According to LAK, a sheet of CrClBr₂ (space group #12) (N = 2 layers) has a magnetic moment of 0.75 μB per atom.
According to r²SCAN+rVV10, the (1 0 0) face of CuNiO₂ (space group #12) (film thickness 12.1 Å) (remark: doubtful) has a magnetic moment of 0.25 μB per atom.
At the HSE06 level, Ru₄FeIr₄ (space group #139) shows a magnetic moment of 0.21 μB per atom.
At the HSE12s level, the (0 0 1) face of Nb₄CrN₅ (space group #87) (film thickness 6.5 Å) shows a magnetic moment of 0.33 μB per atom.
At the r2SCAN level, GdPtSi (space group #109) shows a magnetic moment of 2.44 μB per atom.
According to PBEsol, the (1 1 0) face of MnCoO₄ (space group #74) (film thickness 8.0 Å) has a magnetic moment of 0.33 μB per atom.
At the r2SCAN level, the (112̄0) face of MnIr₃ (space group #187) (film thickness 4.0 Å) shows a magnetic moment of 0.48 μB per atom.
At the PBEsol level, FeGa₂Se₄ (space group #121) shows a magnetic moment of 0.57 μB per atom.
According to PBEsol, the (1 1 0) face of Mn₃Fe₄ (space group #12) (film thickness 7.6 Å) has a magnetic moment of 1.64 μB per atom.
According to PBEsol, a (100) film of Pd₇Ni₅ (approximately 11 Å thick) has a magnetic moment of 0.50 μB per atom.
At the PBEsol level, the (3 1 1) face of L12 MnPt₃ (film thickness 4.7 Å) shows a magnetic moment of 1.02 μB per atom.
At the LDA level, the (1 0 0) face of Fe₄Co₅ (space group #139) (film thickness 8.4 Å) shows a magnetic moment of 2.21 μB per atom.
At the r2SCAN level, a (010) film of FeCo₂B (approximately 10 Å thick) shows a magnetic moment of 1.40 μB per atom.
According to HSE06, a (100) film of Fe₃Ir (film thickness ca. 8 Å, {0001} surface in the underlying hexagonal setting, Ru substitution at the outermost Fe positions) has a magnetic moment of 1.10 μB per atom.
According to optB88-vdW, the (112̄0) face of Co₂PtNiCu₄ (space group #156) (film thickness 6.4 Å) has a magnetic moment of 0.48 μB per atom.
According to PBEsol, the (1 1 0) face of K₂NaCrH₆ (space group #225) (film thickness 8.5 Å) has a magnetic moment of 0.30 μB per atom.